r2SCAN+rVV10 run on free-standing (112) slab of tetragonal (P42/nmc) Hf0.5Zr0.5O2 with 8 cation layers, top and bottom each with 1 NH instead of O per 37 Å² cell, alternating atomic layers of Hf and Zr, (hkl) in the 3.6 × 3.6 × 5.2 Å setting (remark: not checked against measurements; it may have no barrier to the lower form; sensitive to the arrangement of H; only metastable) finished: vacuum-level difference ΔE_vac between the two sides (absolute value) = 0.00 eV
LDA on r2SCAN+rVV10 geometries run on a free-standing (111) film of 5 cation layers cut from cubic (Fm-3m) HfO2, with 2 H2O taken up on each face per 44 Å² cell (remark: not checked against measurements; the film left that phase as it relaxed, and what it became depends on the search; sensitive to the arrangement of H) finished: vacuum-level difference ΔE_vac between the two sides (absolute value) = 0.82 eV